reaction Ru(Me-amd)2(CO)2(g) + 10 H2O(g) → Ru(s) + 6 CO2(g) + 4 HCN(g) + 17 H2(g), Me-amd: N,N'-dimethylacetamidinate by rev-vdW-DF2 (remark: this method missed its lab check, putting depositions too far uphill) → reaction energy without zero-point or thermal corrections 11.59 eV, reaction free energy at 200 °C with each gas at 1 bar -1.05 eV, reaction free energy at 300 °C with each gas at 1 bar -2.96 eV, reaction free energy at 400 °C with each gas at 1 bar -4.91 eV
the reaction Rh(Me-amd)(CO)2(g) + 13/2 H2O2(g) → Rh(s) + 4 CO2(g) + 2 HCN(g) + 3 H2(g) + 7 H2O(g), Me-amd: N,N'-dimethylacetamidinate by rev-vdW-DF2 (remark: this method missed its lab check, putting depositions too far uphill) → reaction energy without zero-point or thermal corrections -17.17 eV, reaction free energy at 200 °C with each gas at 1 bar -23.23 eV, reaction free energy at 300 °C with each gas at 1 bar -24.31 eV, reaction free energy at 400 °C with each gas at 1 bar -25.39 eV